r2SCAN+rVV10 with HSE06 band edges predicts that hexagonal CuI(101̄0) on a tetragonal CuInSe₂(110) substrate has a valence-band offset (CuI minus CuInSe₂) of -0.0260 eV and a conduction-band offset (CuI minus CuInSe₂) of 1.83 eV.
r2SCAN+rVV10 with HSE06 band edges predicts that P-3m1 SnS2(0001) on R-3m RbPrSe2(0001), fit 2 (remark: 4f levels left out) has a valence-band offset (SnS₂ minus RbPrSe₂) of -1.91 eV and a conduction-band offset (SnS₂ minus RbPrSe₂) of -2.14 eV.